DFT results

| Compound | Symmetry | Theory | Polarised reflectance contrast ΔR at 1064 nm [points] |
|---|---|---|---|
| Bi6TaO12 | No. 148 | r2SCAN+rVV10 | 9 |